{"formula": "BaAg2Sn2", "sg": "I4/mmm, tetragonal", "case": "(100) in-plane biaxial strain of +0.75%", "xc": "PBEsol", "remark": "without LO-TO splitting", "highest Γ-point phonon frequency [1/cm]": 152}
{"formula": "Cs3Au2Cl", "sg": "P4/mmm", "xc": "r2SCAN", "maximum zone-centre vibrational frequency of the computational cell [1/cm]": 120.6}
{"formula": "V2Pb", "sg": "I4/mmm, tetragonal", "xc": "RPA@r2SCAN", "E_f [eV atom⁻¹]": 0.15}
{"formula": "Ba5SrB2P2O6", "sg": "P-6m2, hexagonal", "xc": "MS-PBEl", "electron effective mass m* [m_e]": 0.96}